Calculated properties

r2SCAN predicts that Pb substituting for In in Cs2KInCl6 (Fm-3m) (1 in 4) has a total spin moment ms of the cell of 1 μ_B and a maximum site-projected spin moment of 0.237 μ_B. LDA gives the (11-20) surface of trigonal Ba1 Ca1 Cu2 Si2 (P-3m1, #164) (slab thickness = 8.2 Å) an average DOS within approximately ±0.2 eV of the Fermi level of 0.929 states/eV per atom. HSE06 gives the (110) surface of tetragonal Mo4 Ta5 (I4/mmm, #139) (slab thickness = 6.8 Å) (remark: doubtful: it includes the strain energy of another functional's geometry) a specific surface energy of 3.0 J/m². PET-OMat-S (machine-learned potential) gives tetragonal Co1 Ga1 Mn1 (I4mm, #107) a formation energy from the elements of -0.2 eV atom⁻¹. PBEsol predicts that the (010) surface of orthorhombic Co3 Fe1 Pd3 (Imm2, #44) (slab thickness = 8.9 Å) has an average DOS within approximately ±0.2 eV of the Fermi level of 1.122 states/eV per atom, a spin polarization around the Fermi energy of -68.84 % and a maximum site-projected spin moment of 2.997 μ_B. HSEsol predicts that the (010) surface of monoclinic Mg2 S1 Se4 Zn3 (Cm, #8) (slab thickness = 8.1 Å) (remark: doubtful: it includes the strain energy of another functional's geometry) has a specific surface energy of 0.5 J/m². LDA gives the (100) surface of orthorhombic Ge2 Hf1 Ni1 (Pmn2_1, #31) (slab thickness = 7.8 Å) a vacuum work function of 4.5 eV. rVV10 predicts that a sheet of monoclinic Ga2 Se1 Te1 (C2/m, #12) (2-layer) has a hole eff. mass (directional harmonic avg.) of 1.426 m_0. TASK gives the (10-10) surface of hexagonal Au2 Nb1 (P6/mmm, #191) (slab thickness = 4.0 Å) a vacuum work function of 4.9 eV. HSE06 gives Ti5Nb2 (C2/c) (remark: doubtful: it includes the strain energy of another functional's geometry) a formation energy from the elements of 0.1 eV atom⁻¹. AM05 predicts that potassium-site rubidium (8-fold site) in orthorhombic As3 K2 (Fmmm, #69) (1 out of 12) (remark: doubtful: it includes the strain energy of another functional's geometry) has a ΔE_sub of 0.0 eV. r2SCAN+rVV10 predicts that the neutral cobalt vacancy in tetragonal Co1 Fe6 Si1 (P4/mmm, #123) (supercell size: 32 atoms) has an average DOS within approximately ±0.4 eV of the Fermi level of 0.536 states/eV per atom, a spin polarization around the Fermi energy of -35.26 %, a total spin moment ms of the cell of 66.28 μ_B and a maximum site-projected spin moment of 2.767 μ_B. optB88-vdW predicts that aluminum-site germanium (site 2 of 7) in monoclinic Al4 W1 (Cm, #8) (1 out of 24) has an average DOS within approximately ±0.4 eV of the Fermi level of 0.277 states/eV per atom. r2SCAN+rVV10 gives triclinic F13 S1 Sr4 Zn3 (P1, #1) (dopants far apart) a theoretical max. energy gap near EF of 3.077 eV and a theoretical HOMO-LUMO energy gap ΔEHL of 3.077 eV. rev-vdW-DF2 gives substitutional lead in alpha-arsenic (12.5% Pb-doped, under +2.4% (0001) epitaxial strain) (remark: doubtful) a c-axis lattice parameter of 11.04 Å. PBEsol gives the (010) surface of monoclinic Al2 N1 P1 (Cm, #8) (slab thickness = 10.4 Å) an EA of 3.3 eV.